DFT results

r2SCAN+rVV10 run on Cd₃Cs₄Te₇ (No. 8) finished: bulk modulus = 16 GPa
Boltzmann equation in PET-MAD, on a structure that the potential relaxed and DFT didn't run on ordered Mg₀.₅Zn₀.₅O (No. 156), temperature: 300, grain: 20 finished: κl,avg (grain size 20 nm, 300 K, MLIP-BTE) = 12.51 W/m·K
optB86b-vdW run on Bi₂Pb₂Pd (No. 129) finished: net magnetization = 0.0 μ_B/atom
HSE06 run on CrHf₂Ge₂TaN₈ (No. 17) finished: calculated minimum direct energy gap = 0.68 eV
AMSET (on r2SCAN's bands) run on GaLiO₂ (No. 92), wavelength: 193, thickness: 1200, diameter: 40, bias: 3, gap: HSE06, bands: semilocal finished: electron mobility in the photodiode = 153.6 cm²/Vs, mobility μp of holes in the photodiode material = 8.6 cm²/Vs
Boltzmann equation in the hybrid HSE06 run on BaDyAgTe3 (Cmcm), temperature: 300 finished: direction-averaged lattice thermal conductivity κ_lat at room temperature from the HSE06 phonon BTE = 1.06 W/m·K, min. principal κL (300 K, BTE, HSE06) = 0.72 W/m·K, anisotropy factor κ_lat(max)/κ_lat(min) at room temperature from the BTE with the HSE06 hybrid functional = 2.15, mode-averaged relative phonon linewidth ⟨Γ/ω⟩ (HSE06 + BTE, 300 K) = 2.59 %, relative weight of the Wigner coherence term in κ_lat at room temperature (BTE with the HSE06 hybrid functional) = 9.97 %
r²SCAN run on SnCd₃ (No. 166) finished: density = 8.09 g cm⁻³, E_hull (compound itself excluded from the hull) = 93 meV/atom, cohesive energy of the solid = 1.52 eV per atom, N(EF) = 0.35 per eV per atom
PBEsol run on Nb₃La₂O₉ (No. 74) finished: E_form = -3.0 eV per atom